Task: estimate the PBEsol result for O6 Pb2 Ru1 Ta1 in P4/mmm, No. 123.
Answer: lowest optical phonon at the zone centre (negative if imaginary) -72.42 cm⁻¹, reflectance at 589 nm 30.42 %, refractive index at 589 nm 3.371, extinction coefficient at 589 nm 0.522, refractive index at 193 nm 2.267 and extinction coefficient at 193 nm 1.763

Q: What does PBEsol give for Ag2 Pb2 Y1 in I4/mmm, No. 139?
A: The lowest optical phonon at the zone centre (negative if imaginary) is 21.04 cm⁻¹.

Task: estimate the PBEsol result for C2 Fe1 Y1 in P4/nmm, No. 129.
Answer: lowest optical phonon at the zone centre (negative if imaginary) 111.6 cm⁻¹

Q: What does MACE-MPA-0 (machine-learned potential) give for Al1 Hf2 Mg1 Ni4 in P$\bar{3}$m1, No. 164?
A: The lowest optical phonon at the zone centre (negative if imaginary) is 82.16 cm⁻¹.

Task: estimate the PET-OMat-S (machine-learned potential) result for Cu3 Sb1 Te4 in I$\bar{4}$2m, No. 121.
Answer: lowest optical phonon at the zone centre (negative if imaginary) 46.49 cm⁻¹

Q: What does PET-MAD-S 1.6 (machine-learned potential) give for C1 La4 S1 Se1 in Imma, No. 74?
A: The lowest optical phonon at the zone centre (negative if imaginary) is 64.31 cm⁻¹.

Task: estimate the LDA result for Fe3Al2Ge in P-3m1.
Answer: lowest optical phonon at the zone centre (negative if imaginary) 188.3 cm⁻¹

Task: estimate the SevenNet-0 (machine-learned potential) result for B1 Cr3 P1 in Cmcm, No. 63 (remark: doubtful: it relaxed to a cell whose proportions differ from the given one's by over 8%).
Answer: lowest optical phonon at the zone centre (negative if imaginary) 90.45 cm⁻¹